Computed values

Crystal  Case  Theory  Remark  Energy relative to the rutile phase [meV per formula unit]
α-PbO₂-type (TiO₂)_12 cell with 2 × Al_Ti and 1 × V_O  lowest-energy configuration found, zero stress  DFT (LDA)  the same calculation in r2SCAN+rVV10 missed its lab check; these methods wrongly put other TiO2 phases below rutile; the α-PbO2-type cell's phonons weren't tested  -6.6
α-PbO2-type TiO2 with 4 Ga for Ti and 2 O vacancies in 8 formula units  lowest-energy configuration found, zero stress  HSE06 on r²SCAN+rVV10 geometries  the same calculation in r2SCAN+rVV10 missed its lab check; the rutile cell is probably only metastable; the α-PbO2-type cell is probably only metastable; the α-PbO2-type cell is partly reconstructed; these methods wrongly put other TiO2 phases below rutile; the α-PbO2-type cell's phonons weren't tested  -173.6